Simulation summary

clean Si(111)-2 × 2 bearing adatoms, band of the antisymmetric As-H stretch of AsH2 bonded to Si (one mode per cell) at the reacting site after the step AsH3(g) → AsH2* + H* (at an adatom and the nearest rest atom (bare Si and bare Si)), simulation cell of 1.5 nm²; r2SCAN+rVV10 (remark: not checked against measurements; the product may have lower forms); infrared intensity per cell for polarization perpendicular to the surface 0.0 km/mol
β-Si3N4(0001) with 6.0 NH2 and 6.0 NH per nm², band of the antisymmetric N-H stretch of weakly hydrogen-bonded NH2 bonded to Hf and Si (the higher in wavenumber of 2 such; one mode per cell) at the reacting site after the step N-HfCl2(NH2)* + NH3 → N-HfCl(NH2)2* + HCl (earlier: HfCl4 binds at N-H and loses Cl as HCl, then NH3 replaces the grafted group's Cl with NH2, releasing HCl), 1.5 nm² cell; GGA-PBEsol (remark: not checked against measurements; the product may have lower forms; rough, from few k-points); infrared band strength per cell, summed over the two in-plane axes 100 km/mol